Simulation summary

1. Ga2Al5P7 (Imm2), v_Al^{×} center (site 3 of 3), 28-atom cell: GGA-PBEsol (remark: doubtful: the moment doesn't fit the electron count, so bands are partly filled on this k-mesh) net spin moment of the cell 1.142 μB, largest spin moment on one atom 0.209 μB
2. alpha-Zr2N2S, (11-20)-oriented surface, 3.6 Å film: HLE17 electron affinity 4.5 eV